crystal & space group & system & functional & remark & result \\
\hline
SiC & P63mc & silicon interstitial at the 90-degree Si-core basal-plane Shockley partial, 4H polytype, Burgers vector 1/3⟨1-100⟩, line along ⟨11-20⟩, glide plane (0001), core structure: glide set, with the single-period reconstruction, one defect per 12.3 Å of line & HSE06 on r2SCAN geometries & the same calculation in r2SCAN missed its lab check in Si; may include the metastable core's own relaxation & Eb to the dislocation (Eb > 0 attractive), EF at midgap, q_core = 0, q_bulk = +2 3.85 eV; binding energy to the dislocation in charge state +2 (positive = attractive) 3.60 eV; binding energy to the dislocation in charge state 0 (positive = attractive) 5.05 eV \\
reaction in which H2O2 in water oxidizes the germanium–silicon bond of the SiGe model cluster Ge(SiH3)(OH)F-SiH3 & - & with 3 extra water molecules treated explicitly, 1 mol L⁻¹ etchant, oxidation via a multistep mechanism & r2SCAN-D4/SMD//B3LYP-D4 & this method missed its lab check; no saddle was found, so a constrained structure stands in for it & free energy of TS1 with respect to the isolated reactants at 25 °C (Si–O formation with 2 H transfers) 58.3 kJ mol⁻¹ \\
am-Ga2O3 & - & Ga atom (bonded to 4 O; 3.71 Å from the defect) at an O vacancy holding one H (charge +1; as H on metal; the missing O was bonded to 3 Ga; nearest metals Ga at 1.9 Å, Ga at 2.1 Å, Ga at 2.1 Å, Ga at 3.0 Å and Ga at 3.2 Å) & r2SCAN meta-GGA & such values missed their lab check; a learned potential made the glass; the sign means little, as η is near 1 & C_Q(⁷¹Ga) 21.6 MHz; EFG asymmetry parameter η 0.99 \\
AlN & - & Os(Al) center, net charge +3, S = 1 spin state, roughly trigonal (C_3v) & PBEsol on HSE06 geometries & - & total spin population on the Al atoms 0.18 electrons; total spin population on the N atoms 0.80 electrons; total spin population on the Os atoms 1.02 electrons \\
RuAl & Pm-3m & In migration by the vacancy mechanism, on Ru's site, paired with a vacancy of Ru & PBEsol on r2SCAN geometries & the same calculation in r2SCAN missed its lab check; an upper bound & Q at fixed vacancy concentration 2.30 eV \\
ZnInGaO4 & R3m & Pb(In) center, ordered model, q = +1, n_def = 1×10²⁰ cm⁻³, without phonon-carrier scattering & r2SCAN + T-matrix and Boltzmann transport & this method missed its lab check on dopants that give free carriers; the defect's scattering is probably a little low; the real, disordered material conducts heat much less well & avg. phonon-defect relaxation rate 1/τ_def (f = 0.5 THz) 0.015 ns⁻¹; avg. phonon-defect relaxation rate 1/τ_def (f = 1 THz) 0.25 ns⁻¹; avg. phonon-defect relaxation rate 1/τ_def (f = 1.5 THz) 1.7 ns⁻¹; avg. phonon-defect relaxation rate 1/τ_def (f = 2 THz) 23 ns⁻¹; avg. phonon-defect relaxation rate 1/τ_def (f = 3 THz) 36 ns⁻¹; avg. phonon-defect relaxation rate 1/τ_def (f = 4 THz) 44 ns⁻¹ \\
amorphous In-Zn oxide (In:Zn = 5:1) & - & O atom (bonded to 3 In and 1 Zn at 2.00 to 2.42 Å), defect-free, quenched sample 7 & r2SCAN with semicore states & such values missed their lab check; a learned potential made the glass & ¹⁷O C_Q -3.47 MHz \\
amorphous mixed oxide of indium, gallium and zinc in the atomic proportions 1:3:6 & - & Ga atom (bonded to 4 O; 2.76 Å from the defect) at interstitial H (charge +1; as a hydroxyl; nearest metals Zn at 2.4 Å, Zn at 2.4 Å, Zn at 2.6 Å, Ga at 2.8 Å and Zn at 2.8 Å) & r2SCAN meta-GGA & not checked against measurements; a learned potential made the glass; includes a lasting rearrangement of the glass; without the cell's charged background, about 0.2 eV higher per unit of positive charge; with the core hole its sign may differ & initial-state Ga 1s binding energy relative to the average for gallium in the defect-free film -0.39 eV; Ga 1s binding energy shift in the initial-state approximation, relative to the same atom without the defect 0.08 eV \\
Ta3N5 & Cmcm & Ag(i) center, Δμi = 0 for all elements, relative to the elemental phases & rev-vdW-DF2 with HSE06 band edges & a lower state may be missing; not checked against measurements & ΔHf (EF = E_VBM + Eg/2) 0.90 eV; thermodynamically stable charge state at EF = E_VBM + Eg/2 1 e \\
conversion of surface-bound cyclo[CCCH2CH2CH(O)CCH2CH] to cyclo[CCCH2CH2CH(O)CCHCH] by O adatoms, with OH* as co-product, on Ir(100) & - & - & r2SCAN+rVV10//rev-vdW-DF2 & not checked against measurements & surface reaction energy ΔE, each adsorbate in its own cell -0.26 eV \\
clean Al(111) & - & ordered monolayer of the carboxylic acid C13H10O2 (R-COOH → RCOO* + ½ H2, R = biphenyl-4-yl), packing density 4.15 molecules/nm², 2 per supercell & rev-vdW-DF2 & this kind of calculation missed its lab check; such changes were mostly too negative; a thicker slab binds a little more weakly & work function change upon coating -1.44 eV \\
bare monoclinic HfO2(001) & - & O atom (bonded to Ru, and to O and Hf of the surface) of intact adsorbed RuO4, coverage 0.95 per nm² & r2SCAN ΔSCF on r2SCAN+rVV10 geometries & not checked against measurements; the surface is metastable, as it has a lower form; a bond of the surface opens; less sure, as electrons probably drifted into a level that the hole pulls down & ΔBE(O 1s) vs. O bonded to Ru in RuO4(g) -0.20 eV; final-state contribution to the O 1s core-level shift relative to O bonded to Ru in gas-phase RuO4 -1.46 eV \\
amorphous mixed oxide of indium, gallium and zinc in the atomic proportions 2:1:3 & - & Ga atom (bonded to 4 O at 1.80 to 1.89 Å), defect-free, melt-quenched sample 6 & LAK on r2SCAN geometries & such values missed their lab check; a learned potential made the glass & C_Q(⁷¹Ga) 17.1 MHz \\
silicon dangling bond with two Si neighbors and one O neighbor, near the interface between Si(001) and HfO2 & - & 0.4 Å into the Si from interface 1, the upper (001) face of Si against HfO2, total charge 0, reaction: Si• + HCl → Si-Cl + H & HSE06 hybrid DFT & one path at one site in one model; the released atom ends up bonded, not free; an end point may not be fully relaxed; the path dips below its start; not checked against measurements & energy of the reaction-path starting point relative to the neutral dangling bond and HCl at infinite separation 1.09 eV \\
amorphous In-Ga oxide (In:Ga = 3:1) & - & O atom (neighbours In at 2.10 Å (which has 5 O), In at 2.14 Å (5 O), In at 2.18 Å (5 O); 2.86 Å from the defect) at an O vacancy (charge +2; the missing O was bonded to 4 In; nearest metals In at 2.2 Å, In at 2.4 Å, In at 2.7 Å, In at 2.7 Å and In at 3.3 Å) & HSE06 ΔSCF on r2SCAN geometries & not checked against measurements; a learned potential made the glass; includes a lasting rearrangement of the glass; without the cell's charged background, about 0.2 eV higher per unit of positive charge & XPS chemical shift ΔEb of the O 1s level relative to its mean in the defect-free film -0.55 eV \\
Nb & Im-3m & Zn(i) migration & RPBE on r2SCAN geometries & the same calculation in r2SCAN missed its lab check & highest saddle-point energy relative to the substitutional solute 3.09 eV \\
the reaction CHNH2* → CHNH* + H* on Si-terminated Mo5Si3(110) & - & - & harmonic transition-state theory on RPBE//rev-vdW-DF2 & - & base-10 logarithm of the forward reaction rate constant in s⁻¹ at 200 °C 1.0; base-10 logarithm of the forward reaction rate constant in s⁻¹ at 300 °C 3.2; base-10 logarithm of the forward reaction rate constant in s⁻¹ at 400 °C 4.7; log10(k_rev/s⁻¹) at 300 °C, per site at unit coverages -0.2 \\
2H-MoS2 & - & (O(S)–F(S)) defect complex, 2H phase, experimental lattice parameters, -1 charge state, Cs symmetry & RPBE & - & mean separation of the defect's oxygen atom from 3 neighbouring molybdenum atoms 2.057 Å; mean separation of the defect's fluorine atom from 2 neighbouring molybdenum atoms 2.165 Å \\
Mo(110) covered by a half-monolayer O adlayer in threefold hollows, (2×1) periodicity & - & one impact of a neutral 50 eV Ar atom, incident along the normal, on a line that passes 0.97 Å from Mo 0.1 Å below the top and 1.70 Å from Mo at the top, slab at 0 K & PBEsol molecular dynamics & not checked against measurements; one trajectory, not a mean & number of unrestored bonds in the slab between the remaining atoms, after relaxing 3; newly formed bond count in the slab among the atoms that remain, after relaxation 3 \\
ligand-dissociation step Rh(cyclo[CCHCHCHCH])(CH2CHCHCH2)* ⟶ Rh(CH2CHCHCH2)* + cyclo[CCHCHCHCH]* at the Rh(100) surface & - & - & RPBE//rev-vdW-DF2 & this method puts whole depositions too far uphill; an adsorbate's ring lies on the surface, and has nearly left its metal & surface reaction energy ΔE, each adsorbate in its own cell 0.62 eV \\
α-quartz SiO2(0001), initially bare and closed by siloxane bridges, with 3.5 HCl per nm² added & - & recoil ejection of H from the surface, topmost H, bonded to 1 surface O atom, initial velocity along the outward normal, 1.44 nm² supercell, T = 0 K & HSE06 on r2SCAN geometries & not checked against measurements & rigid dissociation energy for loss of neutral H (no atoms relaxed) 5.48 eV \\
a free-standing (001) film of 6 cation layers cut from monoclinic (P21/c) Hf0.5Zr0.5O2 & - & Hf and Zr in alternate planes, 2×1 cell, bare, doped with 2 In for Hf and 1 O vacancy per 53 Å² cell, dopants in the middle layers & r2SCAN+rVV10 & not checked against measurements & mean doping-induced bond-vector change in cation layer 1 from the face with the higher pre-doping vacuum level 0.25 Å; mean doping-induced bond-vector change in cation layer 2 from the face with the higher pre-doping vacuum level 0.32 Å; mean doping-induced bond-vector change in cation layer 3 from the face with the higher pre-doping vacuum level 0.41 Å; mean doping-induced bond-vector change in cation layer 4 from the face with the higher pre-doping vacuum level 0.24 Å; mean doping-induced bond-vector change in cation layer 5 from the face with the higher pre-doping vacuum level 0.08 Å; mean doping-induced bond-vector change in cation layer 6 from the face with the higher pre-doping vacuum level 0.04 Å \\
GaMe3 adsorbed on β-Si3N4(0001) with 6.0 Cl and 6.0 NH per nm² & - & molecularly adsorbed at 0.67 per nm² & ωB97M-V//r2SCAN+rVV10 & not checked against measurements; at best metastable, as a reacted form is lower in r2SCAN+rVV10 & ΔE_ads (negative means binding) -0.42 eV \\
amorphous In-Ga oxide (In:Ga = 1:5) & - & Ga atom (bonded to 5 O at 1.85 to 2.10 Å), defect-free, quenched sample 6 & LAK on r2SCAN geometries & such values missed their lab check; a learned potential made the glass & C_Q(⁷¹Ga) -20.5 MHz \\